Within GGA-PBEsol, CrRu₂Be (Fm3̄m) is found to have a theoretical energy gap of 0.00 eV.

Within HSE, the (001) face of RhPt₂Pd₈ (C2/m) (5.9 Å slab) is found to have a work function of 5.18 eV.